First-principles data

At the DFT-r2SCAN level, FeGa$_{4}$Rh$_{3}$ (space group #123) shows a mean Bader basin volume (Fe) of 12.3 Å³, a mean Bader basin volume (Rh) of 16.2 Å³ and a mean Bader basin volume (Ga) of 11.4 Å³.

At the DFT-r2SCAN level, GeMoV$_{6}$ (space group #65) shows a mean Bader basin volume (V) of 12.0 Å³, a mean Bader basin volume (Mo) of 18.3 Å³ and a mean Bader basin volume (Ge) of 18.1 Å³.

According to DFT-r2SCAN, CoIrP$_{2}$Sr (space group #119) has a mean Bader basin volume (Sr) of 18.3 Å³, a mean Bader basin volume (Co) of 11.5 Å³, a mean Bader basin volume (Ir) of 19.1 Å³ and a mean Bader basin volume (P) of 19.4 Å³.

At the DFT-r2SCAN level, AgBa$_{6}$PtRh$_{2}$ (space group #146) shows a mean Bader basin volume (Ba) of 35.3 Å³, a mean Bader basin volume (Rh) of 43.5 Å³, a mean Bader basin volume (Pt) of 44.3 Å³ and a mean Bader basin volume (Ag) of 49.0 Å³.

According to r2SCAN+U, Ba4ZrV3O12 (space group C2) has a mean Bader basin volume (Ba) of 22.2 Å³, a mean Bader basin volume (Zr) of 10.0 Å³, a mean Bader basin volume (V) of 6.8 Å³ and a mean Bader basin volume (O) of 13.0 Å³.

According to DFT-r2SCAN, AgLaSrZn (space group #99) has a mean Bader basin volume (Sr) of 22.1 Å³, a mean Bader basin volume (La) of 25.3 Å³, a mean Bader basin volume (Ag) of 34.4 Å³ and a mean Bader basin volume (Zn) of 31.8 Å³.

At the DFT-r2SCAN level, Ag$_{8}$MgSn$_{2}$ (space group #71) shows a mean Bader basin volume (Mg) of 6.1 Å³, a mean Bader basin volume (Ag) of 20.0 Å³ and a mean Bader basin volume (Sn) of 23.4 Å³.

At the r2SCAN+rVV10 level, Bi$_{2}$Ir (space group #58) shows a mean Bader basin volume (Ir) of 22.9 Å³ and a mean Bader basin volume (Bi) of 26.1 Å³.

According to DFT-r2SCAN, La7RhPt4 (space group Cm) has a mean Bader basin volume (La) of 25.4 Å³, a mean Bader basin volume (Rh) of 31.6 Å³ and a mean Bader basin volume (Pt) of 35.5 Å³.

At the r2SCAN+rVV10 level, KCaIBr2 (space group Cmcm) shows a mean Bader basin volume (K) of 22.1 Å³, a mean Bader basin volume (Ca) of 14.0 Å³, a mean Bader basin volume (I) of 51.2 Å³ and a mean Bader basin volume (Br) of 41.5 Å³.

According to DFT-r2SCAN, Ag$_{2}$LaMg$_{3}$ (space group #191) has a mean Bader basin volume (La) of 27.7 Å³, a mean Bader basin volume (Mg) of 10.9 Å³ and a mean Bader basin volume (Ag) of 39.3 Å³.

According to DFT-r2SCAN, H$_{10}$K$_{4}$Mg$_{3}$ (space group #139) has a mean Bader basin volume (K) of 20.2 Å³, a mean Bader basin volume (Mg) of 6.1 Å³ and a mean Bader basin volume (H) of 13.7 Å³.

According to DFT-r2SCAN, BaAuZnGe2 (space group I-4m2) has a mean Bader basin volume (Ba) of 25.2 Å³, a mean Bader basin volume (Au) of 24.9 Å³, a mean Bader basin volume (Zn) of 16.5 Å³ and a mean Bader basin volume (Ge) of 22.0 Å³.

According to DFT-r2SCAN, Ca$_{2}$N$_{2}$NiRh (space group #47) has a mean Bader basin volume (Ca) of 12.7 Å³, a mean Bader basin volume (Ni) of 17.9 Å³, a mean Bader basin volume (Rh) of 22.9 Å³ and a mean Bader basin volume (N) of 13.3 Å³.

At the DFT-r2SCAN level, fluorite-type F$_{2}$Ra shows a mean Bader basin volume (Ra) of 28.3 Å³ and a mean Bader basin volume (F) of 17.1 Å³.

At the DFT-r2SCAN level, In$_{2}$NiY$_{6}$ (space group #189) shows a mean Bader basin volume (Y) of 21.3 Å³, a mean Bader basin volume (Ni) of 35.2 Å³ and a mean Bader basin volume (In) of 43.5 Å³.

According to r2SCAN+rVV10, K(O2)F2 (space group C2/m) has a mean Bader basin volume (K) of 19.4 Å³, a mean Bader basin volume (O) of 12.3 Å³ and a mean Bader basin volume (F) of 17.2 Å³.

According to r2SCAN+rVV10, Se$_{3}$SnSr (space group #62) has a mean Bader basin volume (Sr) of 19.2 Å³, a mean Bader basin volume (Sn) of 17.2 Å³ and a mean Bader basin volume (Se) of 30.9 Å³.

At the DFT-r2SCAN level, ZrNi12In3 (space group P4/mmm) shows a mean Bader basin volume (Zr) of 11.9 Å³, a mean Bader basin volume (Ni) of 12.4 Å³ and a mean Bader basin volume (In) of 14.1 Å³.

At the r2SCAN+rVV10 level, CeP$_{8}$Sr$_{4}$Th$_{3}$ (space group #166) shows a mean Bader basin volume (Sr) of 19.4 Å³, a mean Bader basin volume (Ce) of 20.1 Å³, a mean Bader basin volume (Th) of 22.4 Å³ and a mean Bader basin volume (P) of 33.8 Å³.

At the DFT-r2SCAN level, B$_{10}$O$_{21}$Pb$_{6}$ (space group #2) shows a mean Bader basin volume (Pb) of 23.2 Å³, a mean Bader basin volume (B) of 1.4 Å³ and a mean Bader basin volume (O) of 14.6 Å³.

According to DFT-r2SCAN, CuPbSSe$_{2}$Y (space group #63) has a mean Bader basin volume (Pb) of 24.3 Å³, a mean Bader basin volume (Y) of 14.5 Å³, a mean Bader basin volume (Cu) of 13.8 Å³, a mean Bader basin volume (Se) of 30.4 Å³ and a mean Bader basin volume (S) of 25.3 Å³.

According to r2SCAN+U, Cu$_{3}$O$_{12}$V$_{4}$ (space group #204) has a mean Bader basin volume (Cu) of 8.9 Å³, a mean Bader basin volume (V) of 6.4 Å³ and a mean Bader basin volume (O) of 11.1 Å³.

According to DFT-r2SCAN, AuCu$_{2}$Y$_{4}$Zn (space group #166) has a mean Bader basin volume (Y) of 16.6 Å³, a mean Bader basin volume (Cu) of 24.9 Å³, a mean Bader basin volume (Au) of 32.5 Å³ and a mean Bader basin volume (Zn) of 25.9 Å³.